r2SCAN predicts that an O atom (neighbours Ga at 1.81 Å (which has 4 O), Ga at 1.85 Å (4 O), Zn at 1.95 Å (4 O)) in amorphous InGaZnO₄ generated with a cooling rate of 3 K/ps (pristine structure from quench run 4) (remark: not checked against measurements; a learned potential made the glass) has a ΔE_B(O 1s, initial state) with respect to the pristine-film O average of -0.39 eV.